SiO2 on polar-face Al0.25Ga0.75N, model's 44 Ga atoms bonded to four N in the Al0.25Ga0.75N in a stack by PBEsol on HSE06 geometries (remark: atoms' shifts narrowly missed their lab check; one small model of the interface) -> mean initial-state Ga 2p binding-energy shift (relative to the mean line inside the Al0.25Ga0.75N) 0.04 eV, lowest initial-state Ga 2p binding-energy shift (relative to the mean line inside the Al0.25Ga0.75N) -0.27 eV, highest initial-state Ga 2p binding-energy shift (relative to the mean line inside the Al0.25Ga0.75N) 0.48 eV
a-HfO2/a-In3GaZn2O8 stack, model's 4 Ga atoms bonded to four O in the amorphous In3GaZn2O8 in a stack by PBEsol on HSE06 geometries (remark: atoms' shifts narrowly missed their lab check; one small model of the interface) -> mean initial-state Ga 2p binding-energy shift (relative to the mean line inside the amorphous In3GaZn2O8) 0.00 eV, lowest initial-state Ga 2p binding-energy shift (relative to the mean line inside the amorphous In3GaZn2O8) -0.12 eV, highest initial-state Ga 2p binding-energy shift (relative to the mean line inside the amorphous In3GaZn2O8) 0.05 eV
HfO2 on (0001) GaN, model's 60 Ga atoms bonded to four N in the GaN in a stack by PBEsol on HSE06 geometries (remark: atoms' shifts narrowly missed their lab check; one small model of the interface) -> mean initial-state Ga 2p binding-energy shift (relative to the mean line inside the GaN) 0.00 eV, lowest initial-state Ga 2p binding-energy shift (relative to the mean line inside the GaN) -0.18 eV, highest initial-state Ga 2p binding-energy shift (relative to the mean line inside the GaN) 0.22 eV
Al2O3 on GaAs(001) with Ga termination, model's 2 Ga atoms bonded to two As, one H and one O in the GaAs in a stack by PBEsol on HSE06 geometries (remark: atoms' shifts narrowly missed their lab check; one small model of the interface) -> mean initial-state Ga 2p binding-energy shift (relative to the mean line inside the GaAs) -0.46 eV, lowest initial-state Ga 2p binding-energy shift (relative to the mean line inside the GaAs) -0.50 eV, highest initial-state Ga 2p binding-energy shift (relative to the mean line inside the GaAs) -0.42 eV